First-principles data

SevenNet-l3i5 (machine-learned potential) predicts that AlGaAg2O4 in P-3m1 has a min. optical phonon freq. at Γ (imag. as negative) of 41.18 1/cm.
LDA predicts that Zn2SiO4 in Pbam has a directional harmonic mean hole mass ⟨1/m_h*⟩⁻¹ of 1.139 m_e.
PBEsol predicts that an atomically thin sheet of VCl3 (remark: doubtful) has a N(E) within ~0.4 eV of E_F of 0.741 states/eV per atom and a near-E_F spin polarization of 100 %.
PBEsol predicts that the AlGaPSb(11-20) surface in P3m1 (8.2 Å slab) has an ionization energy of 5.07 eV.
PBEsol+U predicts that Ti2SrBaO6 in Fm-3m has a calculated bandgap of 2.00 eV. Measurements on Ba0.5Sr0.5TiO3 (alloy, Pm-3m) find an optical gap of 3.05 eV (film, spin-coated at 5500 rpm on Si(100), annealed 850 C, reflectance Tauc plot).
PBEsol gives NiPtFeMn in R3m (remark: not the ground state) an atomic volume of 12.7 Å3/atom.
rVV10 gives an atomically thin sheet of SnSb2Se2Te2 in R3m (1 ML) a formation energy from the elements of -0.18 eV per atom.
PBEsol gives a (001)-cut slab of Fe (roughly 10 Å in thickness, outermost Fe sites occupied by Mn) a net spin moment of 2.50 μ_B/atom.
SevenNet-0 (machine-learned potential) gives KLaHf2O6 in I-42m an atomic volume of 13.8 Å3/atom.
r2SCAN predicts that neutral Ge_Si in Ge3SiO8 in C2/m (48-site supercell, all Δμ = 0 relative to the elemental phases) has an E_form of 3.12 eV.
LDA gives SnNbS4 in P2/m (remark: doubtful: it includes the strain energy of another functional's geometry) a formation energy from the elements of -0.76 eV per atom.
EAM (force field) predicts that Al3CuNi in P3m1 has an elastic stiffness constant C44 of 18.27 GPa, a ν_H of 0.441, an aggregate compressional wave velocity V_P of 4.895 km/s, a transverse acoustic velocity v_T in polycrystalline form of 1.589 km/s and an elastic-constant Debye temperature T_D of 214.3 K.
PBE gives ReMnHg2O6 in Fm-3m (remark: not the ground state) a formation energy from the elements of -0.92 eV per atom.
r2SCAN+rVV10 gives Cl substituting for S (site 5 of 6) in WMoS3Se in P3m1 (1 in 18) a calculated largest E_g near the Fermi energy of 0.495 eV and a calculated energy separation between the highest filled and lowest empty states of 0.000 eV.
SCAN gives Ga3AlAs4 in Cm (remark: doubtful: it includes the strain energy of another functional's geometry) an energy of mixing ΔE_mix (reference states: GaAs and AlAs, both in space group P63mc) of 2.609 meV atom⁻¹.
vdW-DF-C09 gives Sr2TeS in P4/mmm an energy of mixing ΔE_mix (reference states: SrTe and SrS, both in space group Fm-3m) of 103.3 meV atom⁻¹.